Computed values

LAK on r2SCAN geometries run on amorphous In-Ga-Zn-O (In:Ga:Zn = 4:1:1), O atom (bonded to 3 In and 1 Zn; 3.67 Å from the defect) at an O vacancy holding one H (charge +1; as H on metal; the missing O was bonded to 2 In, 1 Ga and 1 Zn; nearest metals In at 2.1 Å, Ga at 2.1 Å, In at 2.2 Å, Zn at 2.4 Å and Zn at 3.4 Å) (remark: such values missed their lab check; a learned potential made the glass) finished: quadrupole coupling C_Q of ¹⁷O = -2.48 MHz
RPBE//rev-vdW-DF2 run on the reaction HCl* → Cl* + H* on Rh(111) precovered with 6.0 I per nm², 1.01 nm² cell (remark: the reactant is unbound in this method, so this means little) finished: activation barrier from the adsorbed reactant = 0.34 eV